DFT results

Pr3SnTe2 in C2/c by r2SCAN+rVV10 (remark: 4f levels left out) -> computed VBM–CBM gap 0.0 eV
Y3VO6 in R-3 by HSE06 -> computed VBM–CBM gap 3.1 eV
CdS2O3·2H2O in P21/c by DD-r2SCANH with spin-orbit coupling -> computed VBM–CBM gap 6.5 eV
Lu2MgO4 in Cmcm by HSE06 -> computed VBM–CBM gap 5.0 eV
KCuSe in P6_3/mmc by HSE06 -> computed VBM–CBM gap 1.4 eV
BaCd in Cmcm by r2SCAN+rVV10 -> computed VBM–CBM gap 0.0 eV
Li4ZrO4 in Cmcm by r2SCAN -> computed VBM–CBM gap 5.1 eV
LaRhGa6 in P4/mmm by r2SCAN -> computed VBM–CBM gap 0.0 eV
yttrium oxytelluride in I4/mmm by HSE06 -> computed VBM–CBM gap 1.6 eV
Ba2AsCl in R-3m by HSEsol -> computed VBM–CBM gap 1.7 eV
Pb3(AsO4)2 in C2/c by HSE06 -> computed VBM–CBM gap 4.3 eV
InTaO3 in C2/m by HSE06 -> computed VBM–CBM gap 2.5 eV
BaHf(BO3)2 in R-3c by PBEsol -> computed VBM–CBM gap 4.8 eV
Mg2HgZnS4 in I-42m by HSE06 -> computed VBM–CBM gap 2.8 eV
ZnAlSbTe in Pca2_1 by HSE06 -> computed VBM–CBM gap 2.0 eV
Cu2HgSiTe3S in Cm by HSE06 -> computed VBM–CBM gap 0.9 eV
Zn2GeSiN4 in P2_1 by HSE06 -> computed VBM–CBM gap 4.1 eV
CuAu-I ordered InGaAs2 in P-4m2 by HSEsol -> computed VBM–CBM gap 0.7 eV; vs experiment: Ga0.5In0.5As (alloy): band gap 0.8 eV (polycrystal, 100 K, direct, n = 5e16 to 2.5e18 cm-3, photoconductivity)
MgZnS2 in Pna2_1 by HSEsol -> computed VBM–CBM gap 3.9 eV
MnAl3 in I4/mmm by r2SCAN -> computed VBM–CBM gap 0.0 eV; vs experiment: MnAl3 (phase not stated): band gap 0 eV (metallic, no gap)
BiAl(BO3)2 in R-3 by DD-RSH-CAM with spin-orbit coupling -> computed VBM–CBM gap 5.8 eV
SrFeSbO5 in C2/c by HSE06 -> computed VBM–CBM gap 4.0 eV
Hg4BeSe5 in I-4, start: HSE06 by GW (G0W0 from HSE06) -> computed VBM–CBM gap 0.8 eV
rhombohedral perovskite BiAlO3 by HSE06 -> computed VBM–CBM gap 4.1 eV